DFT results

## pentaniobium trisilicide (space group I4/mcm, tetragonal), 4 GPa
PBEsol+DMFT results
maximum long-time d-shell magnetic moment in the paramagnetic phase: 0.070 μB
maximum instantaneous local moment of a d shell: 1.721 μB
quasi-particle mass in units of the bare band mass: 1.092

## Sn2NbPbO6 (space group P4mm, tetragonal), keeping the Sn2TiPbO6 lattice
PBEsol+DMFT results
maximum long-time d-shell magnetic moment in the paramagnetic phase: 0.308 μB
maximum instantaneous local moment of a d shell: 1.452 μB
quasi-particle mass in units of the bare band mass: 1.417

## CuMnO2 (space group P-1, triclinic)
PBEsol+DMFT results
maximum long-time d-shell magnetic moment in the paramagnetic phase: 3.896 μB
maximum instantaneous local moment of a d shell: 3.973 μB

## MnIn2AlO6 (space group R3, rhombohedral)
PBEsol+DMFT results
maximum long-time d-shell magnetic moment in the paramagnetic phase: 3.897 μB
maximum instantaneous local moment of a d shell: 3.968 μB

## NbMoRuCo (space group F-43m, cubic)
PBEsol+DMFT results
maximum long-time d-shell magnetic moment in the paramagnetic phase: 0.710 μB
maximum instantaneous local moment of a d shell: 1.772 μB
quasi-particle mass in units of the bare band mass: 1.628

## Co7Al (space group Fm-3m), -0.8% biaxial strain in the (001) plane
PBEsol+DMFT results
maximum long-time d-shell magnetic moment in the paramagnetic phase: 0.730 μB
maximum instantaneous local moment of a d shell: 1.645 μB
quasi-particle mass in units of the bare band mass: 2.069

## RhMn3Ag2 (space group Pm, monoclinic)
PBEsol+DMFT results
maximum long-time d-shell magnetic moment in the paramagnetic phase: 3.727 μB
maximum instantaneous local moment of a d shell: 3.845 μB

## VW3C2N2 (space group P3m1, trigonal)
PBEsol+DMFT results
maximum long-time d-shell magnetic moment in the paramagnetic phase: 0.074 μB
maximum instantaneous local moment of a d shell: 1.738 μB
quasi-particle mass in units of the bare band mass: 1.055

## Pd2Te (space group P63/mmc, hexagonal)
PBEsol+DMFT results
maximum long-time d-shell magnetic moment in the paramagnetic phase: 0.030 μB
maximum instantaneous local moment of a d shell: 0.709 μB
quasi-particle mass in units of the bare band mass: 1.042

## Fe2Pt3Co2 (space group C2/m)
PBEsol+DMFT results
maximum long-time d-shell magnetic moment in the paramagnetic phase: 2.382 μB
maximum instantaneous local moment of a d shell: 2.698 μB

## TiMnAu4Zn2 (space group P4/mmm, tetragonal)
PBEsol+DMFT results
maximum long-time d-shell magnetic moment in the paramagnetic phase: 3.732 μB
maximum instantaneous local moment of a d shell: 3.825 μB

## CsRbRhCl4Br2 (space group I-4m2)
PBEsol+DMFT results
maximum long-time d-shell magnetic moment in the paramagnetic phase: 0.701 μB
maximum instantaneous local moment of a d shell: 1.396 μB

## CoPt12Li3 (space group P4/mmm, tetragonal)
PBEsol+DMFT results
maximum long-time d-shell magnetic moment in the paramagnetic phase: 1.636 μB
maximum instantaneous local moment of a d shell: 1.916 μB
quasi-particle mass in units of the bare band mass: 1.891

## Ru2As3P (space group Pm, monoclinic)
PBEsol+DMFT results
maximum long-time d-shell magnetic moment in the paramagnetic phase: 0.037 μB
maximum instantaneous local moment of a d shell: 1.420 μB

## CoSc2O (space group R-3m, rhombohedral), under uniaxial strain of -3% in the [0001] direction
PBEsol+DMFT results
maximum long-time d-shell magnetic moment in the paramagnetic phase: 0.238 μB
maximum instantaneous local moment of a d shell: 1.421 μB
quasi-particle mass in units of the bare band mass: 1.268

## SrFeN2 (space group Cmce), +0.75% biaxial strain in the (100) plane
PBEsol+DMFT results
maximum long-time d-shell magnetic moment in the paramagnetic phase: 0.640 μB
maximum instantaneous local moment of a d shell: 1.975 μB
quasi-particle mass in units of the bare band mass: 1.616

## KPbCoH6 (space group Cm, monoclinic)
PBEsol+DMFT results
maximum long-time d-shell magnetic moment in the paramagnetic phase: 0.026 μB
maximum instantaneous local moment of a d shell: 1.231 μB

## TaCo6Ge5 (space group Cmmm, orthorhombic)
PBEsol+DMFT results
maximum long-time d-shell magnetic moment in the paramagnetic phase: 0.363 μB
maximum instantaneous local moment of a d shell: 1.413 μB
quasi-particle mass in units of the bare band mass: 1.557

## Hf6CoGa2 (space group P-62m, hexagonal), 8 GPa
PBEsol+DMFT results
maximum long-time d-shell magnetic moment in the paramagnetic phase: 0.088 μB
maximum instantaneous local moment of a d shell: 1.422 μB
quasi-particle mass in units of the bare band mass: 1.024

## MnPtTe (space group R3m, rhombohedral)
PBEsol+DMFT results
maximum long-time d-shell magnetic moment in the paramagnetic phase: 4.171 μB
maximum instantaneous local moment of a d shell: 4.231 μB

## VWHf2C4 (space group R-3m, rhombohedral)
PBEsol+DMFT results
maximum long-time d-shell magnetic moment in the paramagnetic phase: 0.167 μB
maximum instantaneous local moment of a d shell: 1.740 μB
quasi-particle mass in units of the bare band mass: 1.107

## RuOCl2 (space group Immm), at 4 GPa
PBEsol+DMFT results
maximum long-time d-shell magnetic moment in the paramagnetic phase: 0.058 μB
maximum instantaneous local moment of a d shell: 1.506 μB
quasi-particle mass in units of the bare band mass: 1.175

## LuNiF5 (space group C2/c, monoclinic)
PBEsol+DMFT results
maximum long-time d-shell magnetic moment in the paramagnetic phase: 1.929 μB
maximum instantaneous local moment of a d shell: 1.947 μB

## KNiRhCl6 (space group P-31c, trigonal)
PBEsol+DMFT results
maximum long-time d-shell magnetic moment in the paramagnetic phase: 1.861 μB
maximum instantaneous local moment of a d shell: 1.900 μB